[hybrid DFT (HSE06)] N dangling bond (backed by two Si) with added H near the interface of Si3N4 on the polar faces of Al0.25Ga0.75N, 4.6 Å into the amorphous Si3N4 from interface 2, the N face, (000-1), of Al0.25Ga0.75N against Si3N4 (remark: one site in one model; the defect moves or rebonds away from this site; a lower structure may be missing; not checked against measurements): binding energy (positive if bound) relative to interstitial H 5.7 Å into the amorphous Si3N4 (Fermi level at the VBM of Al0.25Ga0.75N) = -0.95 eV